DFT results

Crystal	Space group	Theory	Density of states within about 0.2 eV of the Fermi energy [states/eV per atom]
orthorhombic CuRh₂Al₄	Cmmm, No. 65	HSE06 hybrid DFT	0.288